With DFT-LDA, we obtain for AlPS4 (aluminum thiophosphate) (I-4, tetragonal) (+1.5% biaxial strain in (001), no Poisson relaxation) a strain-induced change in total energy of 1.685 meV/atom and an average in-plane stress (σxx + σyy)/2 (tensile > 0) of 0.824 GPa.